Computed values

Task: estimate the r²SCAN, intrinsic part, bands filled at 300 K result for TaMo in Cmmm, #65.
Answer: r²SCAN intrinsic SHC for a spin current polarized along its flow direction 83 ħ/e S/cm and σSH (r2SCAN) -495 ħ/e S/cm

Task: estimate the r²SCAN, intrinsic part, bands filled at 300 K result for MoRu3 in P-6m2.
Answer: r²SCAN intrinsic SHC for a spin current polarized along its flow direction 3 ħ/e S/cm and σSH (r2SCAN) -158 ħ/e S/cm

Task: estimate the r²SCAN, intrinsic part, bands filled at 300 K result for HfPtSi in Pnma, #62.
Answer: r²SCAN intrinsic SHC for a spin current polarized along its flow direction 122 ħ/e S/cm and σSH (r2SCAN) 114 ħ/e S/cm

Q: What does r²SCAN, intrinsic part, bands filled at 300 K give for Hf2MoPd in P4/mmm, #123?
A: The r²SCAN intrinsic SHC for a spin current polarized along its flow direction is 68 ħ/e S/cm and the σSH (r2SCAN) is 35 ħ/e S/cm.